* Ba2SrO3 (space group Immm): DFT (r2SCAN) volume 19.9 Å³/atom